At the DFT-HSE06 level, a (100) slab of FrK2CrO4 (francium potassium chromium oxide) [I-42m] (film thickness 6.4 Å) (remark: doubtful: it includes the strain energy of another functional's geometry) shows a surface formation energy of 0.26 J/m^2.
At the optB88-vdW level, a (010) slab of CsHgFCl2 [P21/m] (film thickness 6.7 Å) (remark: doubtful: it includes the strain energy of another functional's geometry) shows a surface formation energy of 0.27 J/m^2.
At the DFT-r2SCAN level, a (001) slab of intermetallic Rh5CuAl6 [Immm] (film thickness 19.1 Å) shows a surface formation energy of 1.72 J/m^2.
At the DFT-PBEsol level, a (110) slab of intermetallic SrCaAuAl [Amm2] (film thickness 9.4 Å) shows a surface formation energy of 0.69 J/m^2.
According to optB88-vdW, a (010) slab of SrCuBiSe3 (strontium copper bismuth selenide) [P21/m] (film thickness 8.2 Å) (remark: doubtful: it includes the strain energy of another functional's geometry) has a surface formation energy of 0.60 J/m^2.
At the DFT-PBEsol level, a (100) slab of intermetallic BaAgSn [P4/nmm] (film thickness 12.2 Å) shows a surface formation energy of 0.63 J/m^2.
At the DFT-r2SCAN level, a (311) slab of cuprite copper(I) oxide (film thickness 5.1 Å) shows a surface formation energy of 0.77 J/m^2.
At the DFT (LDA) level, a (010) slab of ScFeCo2Sb2 (scandium iron cobalt antimonide) [Pmn21] (film thickness 8.2 Å) (remark: doubtful: it includes the strain energy of another functional's geometry) shows a surface formation energy of 1.93 J/m^2.
According to r2SCAN+SOC, a (001) slab of ZrTiN (zirconium titanium nitride) [C2/m] (film thickness 9.9 Å) (remark: doubtful: it includes the strain energy of another functional's geometry) has a surface formation energy of 1.84 J/m^2.
At the HISS+SOC level, a (010) slab of Cs2Cd2OSe2 [C2/m] (film thickness 10.8 Å) (remark: doubtful: it includes the strain energy of another functional's geometry) shows a surface formation energy of 0.37 J/m^2.
According to DFT-HSE06, a (100) slab of intermetallic ZrNi2Al5 [I4/mmm] (film thickness 10.0 Å) (remark: doubtful: it includes the strain energy of another functional's geometry) has a surface formation energy of 1.91 J/m^2.
According to r2SCAN+SOC, a (001) slab of intermetallic ScHfZr2 [Pnma] (film thickness 12.8 Å) (remark: doubtful: it includes the strain energy of another functional's geometry) has a surface formation energy of 1.84 J/m^2.
At the DFT-r2SCAN level, a (10-10) slab of PdPtGe (palladium platinum germanide) [P63mc] (film thickness 14.2 Å) shows a surface formation energy of 1.72 J/m^2.
At the DFT-HSE06 level, a (101) slab of intermetallic Ta4W5 [I4/mmm] (film thickness 6.1 Å) (remark: doubtful: it includes the strain energy of another functional's geometry) shows a surface formation energy of 3.65 J/m^2.
According to r2SCAN+SOC, a (100) slab of Zn3STe2 [Imm2] (film thickness 12.4 Å) (remark: doubtful: it includes the strain energy of another functional's geometry) has a surface formation energy of 0.31 J/m^2.
According to optPBE-vdW, the (11-20) surface of Zr2PtPdGa2 [P-6m2] (6.7 Å film) (remark: doubtful: it includes the strain energy of another functional's geometry) has a surface formation energy of 1.78 J/m^2.
According to DFT-r2SCAN, a (100) slab of Na3Tl2Br5 (sodium thallium bromide) [C2/m] (film thickness 6.3 Å) has a surface formation energy of 0.25 J/m^2.
At the HISS level, the (110) surface of Gd2AgZn [P4/mmm] (10.1 Å film) (remark: doubtful: it includes the strain energy of another functional's geometry) shows a surface formation energy of 1.04 J/m^2.
At the PET-OMat-S (machine-learned potential) level, a (010) slab of WMo2Ge6 (tungsten molybdenum germanide) [Immm] (film thickness 16.4 Å) shows a surface formation energy of 1.27 J/m^2.
At the PET-OMat-S (machine-learned potential) level, the (11-20) surface of AuCoO2 [R-3m] (10.0 Å film) shows a surface formation energy of 1.02 J/m^2.
At the PBEsol+SOC level, a (11-20) slab of intermetallic RhCo3Ni2 [P3m1] (film thickness 3.8 Å) shows a surface formation energy of 2.71 J/m^2.
At the DFT-PBEsol level, the (11-20) surface of TiAlN2 [R-3m] (8.7 Å film) shows a surface formation energy of 3.11 J/m^2.
According to MACE-MPA-0 (machine-learned potential), a (0001) slab of IrPt3Sb8 (iridium platinum antimonide) [R-3] (film thickness 11.2 Å) has a surface formation energy of 0.85 J/m^2.
At the EAM (force field) level, a (110) slab of intermetallic W2PtPd3 [Pmm2] (film thickness 4.5 Å) shows a surface formation energy of 1.78 J/m^2.
According to GAM, a (10-11) slab of intermetallic VW8Mo4 [R-3m] (film thickness 3.8 Å) (remark: doubtful: it includes the strain energy of another functional's geometry) has a surface formation energy of 4.26 J/m^2.
According to DFT-PBEsol, the (010) surface of Pd5Sn [Cmmm] (11.4 Å film) has a surface formation energy of 1.85 J/m^2.
According to MS-PBEl, the (110) surface of Ag4Sn [I4/m] (4.6 Å film) (remark: doubtful: it includes the strain energy of another functional's geometry) has a surface formation energy of 0.95 J/m^2.
According to DFT (LDA), a (100) slab of UAsTe [P4/nmm] (film thickness 10.2 Å) has a surface formation energy of 1.18 J/m^2.
At the r2SCAN+rVV10 level, a (110) slab of Ga2Al3O8 (gallium aluminum oxide) [C2/m] (film thickness 14.5 Å) shows a surface formation energy of 2.11 J/m^2.
At the DFT-PBEsol level, the (11-20) surface of Pt2Cu3Al2 [R3m] (4.1 Å film) shows a surface formation energy of 1.80 J/m^2.
At the DFT-PBEsol level, a (110) slab of intermetallic Ti4RuFe3 [P4/mmm] (film thickness 4.2 Å) shows a surface formation energy of 2.67 J/m^2.
At the DFT-r2SCAN level, the (100) surface of AcOCl [P4/nmm] (10.5 Å film) shows a surface formation energy of 0.78 J/m^2.